{"formula": "alpha-quartz silica", "case": "As–vacancy defect pair (AsSi–VO), charge 0, spin 1/2, about C1 symmetry, nucleus: Si with 3 O at 1.62 to 1.63 Å, with the most spin", "xc": "DD-PBE0 on HSE06 geometries", "local spin population from Voronoi analysis [electrons]": 0.532}